{"compound": "orthorhombic TaRuSi", "space_group": "Cmcm", "method": "HSEsol+SOC", "density of states within about 0.2 eV of the Fermi level [states/eV per atom]": 0.438}
{"compound": "hexagonal Ag2Cu", "space_group": "P63/mmc", "method": "DFT (PBEsol)", "density of states within about 0.2 eV of the Fermi level [states/eV per atom]": 0.276, "Drude plasma energy (mean over directions) [eV]": 8.700, "Drude plasma energy (in the basal plane) [eV]": 8.725, "Drude plasma energy (along c) [eV]": 8.648, "resistivity times mean free path, ρλ (mean over directions) [10⁻¹⁶ Ω m²]": 8.158, "resistivity times mean free path, ρλ (in the basal plane) [10⁻¹⁶ Ω m²]": 8.018}
{"compound": "cubic Zr3ZnC", "space_group": "Pm-3m", "method": "DFT (LDA)", "density of states within about 0.2 eV of the Fermi level [states/eV per atom]": 0.502}
{"compound": "orthorhombic TiAgB", "space_group": "Cmcm", "system": "+2.4% biaxial strain in the (100) plane, other dimensions held", "method": "AM05", "density of states within about 0.2 eV of the Fermi level [states/eV per atom]": 0.462}
{"compound": "tetragonal VTiSi", "space_group": "P4/nmm", "system": "on the lattice of ZrTiSi", "method": "hybrid DFT (HSE06)", "density of states within about 0.2 eV of the Fermi level [states/eV per atom]": 0.777}
{"compound": "tetragonal LaCo2Ag", "space_group": "P4/mmm", "method": "WC", "density of states within about 0.2 eV of the Fermi level [states/eV per atom]": 1.232, "mean Fermi velocity [10⁵ m/s]": 2.155, "spin polarisation near the Fermi level [%]": -82.56, "largest spin moment on one atom [μB]": 0.783}
{"compound": "hexagonal CaScS2", "space_group": "P63/mmc", "system": "on the lattice of CaYS2", "method": "DFT (r2SCAN)", "density of states within about 0.2 eV of the Fermi level [states/eV per atom]": 0.502}
{"compound": "monoclinic TiRhAu", "space_group": "C2/c", "method": "r²SCAN+SOC", "density of states within about 0.2 eV of the Fermi level [states/eV per atom]": 0.417}